Simulation summary

We ran PBEsol on α-Ti3AlC2 and found that its shear modulus is 135 GPa and its Young's modulus is 319 GPa. Experimentally, it has a shear modulus of 124 GPa and a Young's modulus of 297 GPa.
When PbBi12O20 (I23) is calculated with r²SCAN, the shear modulus is 33 GPa and the Young's modulus is 84 GPa.